First-principles data

With DFT-HSE06, we obtain for Si on Ga's site next to interstitial N in wurtzite GaN (P63mc) (charge +1, spin 1/2, about Cs symmetry, nucleus: Ga with 4 N at 1.96 Å, 2.9 Å from the atom with the most spin) (remark: the isotropic part lacks core polarization) a gallium-69 contact hyperfine constant of -10.8 MHz and an anisotropic part (A∥ − a_iso)/2 of the ⁶⁹Ga hyperfine interaction of 0.78 MHz.